First-principles data

SrSbO2Cl (space group #11), (010) surface plane, 12.5 Å thick film by HSE06 → calculated smallest direct gap 4.391 eV